| compound | case | functional | remark | segregation energy from the same sort of site in bulk NiAl (negative if bound) (most stable site) [eV] |
|---|---|---|---|---|
| Co substituting for Ni at the Σ5 (310)[001] symmetric tilt grain boundary in CsCl-type NiAl | 1.29 solute atoms per nm² | DFT-r2SCAN | not checked against measurements; the solute's site lies off the boundary plane | -0.02 |